Calculated properties

Crystal & System & Functional & Remark & Equilibrium charge state at E$_F$ = E$_{VBM}$ of Si [e] & Thermodynamically stable charge state for E$_F$ at the Si CBM [e] \\
\hline
silicon vacancy near the interface of HfO$_2$/SiO$_2$ on the (001) surface of Si & 4.4 Å into the silicon beneath its SiO$_2$-covered top (001) surface (interface 1), position bonded to 4 Si & DFT-r2SCAN & one site in one model; shallow levels aren't counted; the defect moves or rebonds away from this site; a nearby site is lower; a lower state of another sort isn't counted; a broken-symmetry spin state & 2 & -2 \\
near-interface hydrogen interstitial in SiO$_2$/Si(001) model 2 & 3.9 Å inside a-SiO$_2$ from interface 1, H coordination number 1 (q = +1) and 1 (q = -1) & DFT-r2SCAN & one site in one model; shallow levels aren't counted; its rebonding leaves an atom further out short of a bond; the defect moves or rebonds away from this site & 0.00 & -1 \\